First-principles data

| compound | space group | method | result |
|---|---|---|---|
| Ba2MnAlTe5 | Cmc21, No. 36 | r2SCAN+rVV10 | size of the Al NMR quadrupolar coupling CQ 3.83 MHz; highest NQR transition frequency for Al 1.06 MHz |
| Ba2Au4In3Bi | P-4m2, No. 115 | r2SCAN | size of the Bi NMR quadrupolar coupling CQ 403 MHz; highest NQR transition frequency for Bi 67.1 MHz |
| CaLaCuSe3 | Pnma, No. 62 | r2SCAN+rVV10 | size of the La NMR quadrupolar coupling CQ 20.5 MHz; highest NQR transition frequency for La 4.31 MHz; principal EFG component Vzz at the Cu site 1.49 ×10²¹ V/m²; copper electric field gradient (EFG) asymmetry parameter 0.20; size of the Cu NMR quadrupolar coupling CQ 7.91 MHz; highest NQR transition frequency for Cu 3.98 MHz |
| K2CrMoN4 | P1 | r2SCAN | size of the Mo NMR quadrupolar coupling CQ 0.363 MHz; highest NQR transition frequency for Mo 0.107 MHz |
| Bi2PtO4 | P4/ncc, No. 130 | r2SCAN | size of the O NMR quadrupolar coupling CQ 4.36 MHz; highest NQR transition frequency for O 1.26 MHz |
| Ti2NbAlC | P4/mmm | r2SCAN | size of the Nb NMR quadrupolar coupling CQ 169 MHz; highest NQR transition frequency for Nb 28.2 MHz; principal EFG component Vzz at the Al site 0.67 ×10²¹ V/m²; aluminum electric field gradient (EFG) asymmetry parameter 0.00; size of the Al NMR quadrupolar coupling CQ 2.38 MHz; highest NQR transition frequency for Al 0.714 MHz |
| Pd2CuIn3 | P4/mmm, No. 123 | r2SCAN | size of the Cu NMR quadrupolar coupling CQ 7.30 MHz; highest NQR transition frequency for Cu 3.65 MHz |
| RbNaReH9 | Pnma, No. 62 | r2SCAN | size of the Na NMR quadrupolar coupling CQ 0.358 MHz; highest NQR transition frequency for Na 0.196 MHz; principal EFG component Vzz at the Re site -3.43 ×10²¹ V/m²; rhenium electric field gradient (EFG) asymmetry parameter 0.31; size of the Re NMR quadrupolar coupling CQ 161 MHz; highest NQR transition frequency for Re 47.4 MHz |